1. self-supporting (101)-cut sheet of tetragonal anatase (I41/amd) TiO2 made up of 6 layers of cations, 2×1 cell, bare, 1 Mg on Ti sites and 1 O vacancy per 39 Å² cell, dopants in the outermost cation layer: one-shot HSE06 on r²SCAN+rVV10 orbitals and geometries (remark: not checked against measurements) solution energy (taking up rock-salt MgO and giving off rutile TiO2) 0.720 eV per Mg
2. Ge(111):H (one H per top Ge atom) after 2.4 nm⁻² of the H is displaced by Cl, removal of one surface atom as GeCl(g), 1.25 nm² slab cell: r²SCAN+rVV10 (remark: not checked against measurements; an upper bound) lowest removal energy found among the sites, with any ligands supplied by the surface 5.01 eV
3. hydroxylated wurtzite ZnO(0001), with 5.6 bridging OH per nm², reaction O-Sn(NMe2)3* + H2O → O-Sn(NMe2)2(OH)* + HNMe2 (co-reactant's ligand exchange; following O-H* + Sn(NMe2)4 → O-Sn(NMe2)3* + HNMe2; the grafted Sn is bonded to one O and one OH of the surface), 1.08 nm² cell: rev-vdW-DF2//r²SCAN+rVV10 (remark: not checked against measurements; the polar slab has an unscreened field) adsorption energy prior to reaction, negative for binding -1.16 eV, reaction energy from separated reactants to separated products -0.10 eV, reaction energy at the most stable site found, from separated reactants to separated products -0.86 eV, reaction energy from separated reactants to adsorbed products, before desorption -1.00 eV, energy needed to release the adsorbed product into the gas phase 0.90 eV
4. interstitial O near the interfaces of HfO2 over SiO2 on Si(110), 0.9 Å into the amorphous SiO2 from interface 3, the second interface of SiO2 with HfO2, bonded to 1 Hf + 1 O + 1 Si at charge 0, bonded to 1 Hf + 1 Si at charge -2: HISS (remark: one site in one model; shallow levels aren't counted; includes a wider rearrangement of the stack) thermodynamically stable charge state with the Fermi level at the Si valence band maximum 0.00 e, stable defect charge at the n-type limit of the Si gap (EF = E_CBM) -2 e
5. solid Fe(C8H10O4)(CO)3 (C8H10O4 has SMILES C=C(C(=C)C(=O)OC)C(=O)OC), molecular crystal in the P21/c structure, primitive cell of 4 formula units: rev-vdW-DF2 (remark: this method missed its lab check on differences between like compounds; this functional's sublimation energies depend on the pseudopotentials) static-lattice sublimation energy 113.8 kJ mol⁻¹, ΔH_sub(298 K) 107.6 kJ mol⁻¹, E(unrelaxed isolated molecule) − E(crystal per molecule) 119.0 kJ mol⁻¹, energy change on relaxing an isolated molecule from its crystal geometry -5.2 kJ mol⁻¹
6. reaction Zr(C2H4)CpCl2* → ZrCpCl2* + C2H4* on Al-terminated D023-ZrAl3(110): harmonic transition-state theory on r²SCAN+rVV10//rev-vdW-DF2 (remark: the same calculation in rev-vdW-DF2 missed its lab check on barriers) 200 °C forward rate constant, log10(k/s⁻¹) 11.5, 300 °C forward rate constant, log10(k/s⁻¹) 11.7, 400 °C forward rate constant, log10(k/s⁻¹) 11.8, log₁₀(k_−1/s⁻¹), reverse step, per site with θ = 1 for each reacting adsorbate, T = 300 °C 8.3
7. hexagonal La2O3, Sb-for-La substitution (Sb_{La}), charge -1, spin 1/2, about Cs symmetry, nucleus: La with 7 O at 2.33 to 2.79 Å, 3.93 Å from the atom with the most spin: DD-PBE0 on HSE06 geometries (remark: this charge is never the stable one) atomic spin population (Voronoi partitioning) 0.004 electrons
8. an N vacancy with added H near the interface of SiO2 on the polar faces of GaN, 1.3 Å into the GaN from interface 1, the Ga face, (0001), of GaN against SiO2: HISS (remark: one site in one model; one charge is only metastable; the passivant doesn't stay bonded at the defect; includes a wider rearrangement of the stack; its depth differs with its charge; the same calculation in HSE06 missed its lab check) (0/-1) charge transition level above the VBM of GaN 4.96 eV, (0/-2) charge transition level above the VBM of GaN 4.32 eV
9. Co(CO)3(NO) on the fully Si–H terminated Si(111) surface, adsorbed without dissociation, 0.87/nm²: ωB97M-V//r²SCAN+rVV10 (remark: not checked against measurements) adsorption energy (negative if bound) -0.34 eV
10. unsupported 6-cation-layer ZrO2 (-111) slab cleaved from the monoclinic P21/c phase, with 2 H2O taken up on each face, doped with 2 N for O and 1 O vacancy per 44 Å² cell, dopants in the outermost cation layer: one-shot HSE06 on r²SCAN+rVV10 orbitals and geometries (remark: not checked against measurements; sensitive to the arrangement of H; the k-mesh can miss a band edge) IE (dopant-side face) 6.39 eV, IP (far surface) 7.23 eV, χ (dopant-side surface) 1.15 eV, electron affinity (EA) at the face farther from the dopants 1.98 eV, theoretical band gap (counting any surface states) 5.25 eV
11. Mo2C in Pbcn, orthorhombic, Zn hopping between interstitial positions, a < c < b: optB86b-vdW on r²SCAN geometries (remark: not checked against measurements) migration barrier Em (∥ [001]) 1.47 eV, migration barrier in all three dimensions 2.44 eV, formation energy of the highest transition state for Zn migration, referenced to bulk Zn 5.74 eV
12. zircon-type HfSiO4, defect pair of a La-for-Hf substitution and H in an interstitial position (La_{Hf}–H_{i}), charge -1, spin 1/2, about C1 symmetry, nucleus: O with 1 Si at 1.61 Å, 1 Hf at 2.11 Å and 1 La at 2.34 Å, 2.0 Å from the atom with the most spin: DFT-HSE06 (remark: this charge is never the stable one) principal component of A(¹⁷O) with the smallest absolute value -41.8 MHz, oxygen-17 hyperfine interaction tensor eigenvalue with the middle absolute value -42.2 MHz, ¹⁷O A-tensor eigenvalue of largest magnitude -78.1 MHz, A_iso^core(¹⁷O) 8.90 MHz